Calculated properties

| Compound | Theory | Remark | Result |
|---|---|---|---|
| In(101) on top of CoB(110), lattice match 4 | r2SCAN+rVV10 | - | work of separation 2.53 J/m^2; smallest cross-interface atomic separation 2.44 Å; interfacial contact potential -1.37 eV |
| NaMgF$_{3}$(001) on top of BP(110) | r2SCAN+rVV10 | - | work of separation 1.11 J/m^2; smallest cross-interface atomic separation 1.52 Å; interface dipole potential -2.22 eV |
| PdTe$_{2}$(0001) on top of Cu(111), lattice match 2 | r2SCAN+rVV10 | - | work of separation 1.69 J/m^2; smallest cross-interface atomic separation 2.49 Å; interfacial contact potential -0.0665 eV |
| Fm-3m Ag(111) on Pm-3m SrMg(111) | r2SCAN+rVV10 | - | work of separation 1.68 J/m^2; smallest cross-interface atomic separation 2.72 Å; interfacial contact potential 1.44 eV |
| ThOTe(001) on top of YNiSb(100) | r2SCAN+rVV10 | - | work of separation 1.02 J/m^2; smallest cross-interface atomic separation 2.53 Å; interface dipole potential 0.928 eV |
| Rh(001) coating on BeO(11$\bar{2}$0) | r2SCAN+rVV10 | this method failed a lab check: a work of adhesion's change between two substrates | work of separation 1.03 J/m^2; work of adhesion (limited to the metal's work of cohesion) 1.03 J/m^2; equilibrium contact angle 132 deg |
| ZnSnAs$_{2}$(100) on top of monoclinic Ga$_{2}$O$_{3}$(100) | r2SCAN+rVV10 | - | work of separation 0.565 J/m^2; smallest cross-interface atomic separation 2.09 Å; interface dipole potential -0.347 eV |
| BeS(110) on top of K$_{2}$PtS$_{2}$(011) | r2SCAN+rVV10 | - | work of separation 0.290 J/m^2; smallest cross-interface atomic separation 3.15 Å; interface dipole potential 0.767 eV |
| Fm-3m Pt(111) on P6/mmm La10Si8O3(10-10) | r2SCAN+rVV10 | - | work of separation 3.89 J/m^2; smallest cross-interface atomic separation 2.34 Å; interfacial contact potential 2.73 eV |
| TaN(10$\bar{1}$0) (P$\bar{6}$m2) on top of As$_{2}$Te$_{3}$(100) | r2SCAN+rVV10 | this method failed a lab check: work of separation | work of separation 0.272 J/m^2 |
| Cr$_{3}$C(001) on top of HfSe$_{2}$(0001) | r2SCAN+rVV10 | this method failed a lab check: work of separation | work of separation 1.64 J/m^2 |
| NiB(010) on top of PaN(111) | r2SCAN+rVV10 | - | work of separation 3.73 J/m^2; smallest cross-interface atomic separation 2.75 Å; interfacial contact potential 1.90 eV |